Calculated properties

With DFT (LDA), we obtain for Ge-substituted Zn₀.₆₇Mg₀.₃₃O in the rocksalt structure (cation-site occupancy: 2.08% Ge, 2.08% compensating vacancies) (zero stress, one Zn₃₀Mg₁₆GeO₄₈ special quasirandom structure (SQS)) (remark: the same calculation in r2SCAN+rVV10 missed its lab check) an energy relative to the wurtzite phase of 10.3 meV per formula unit.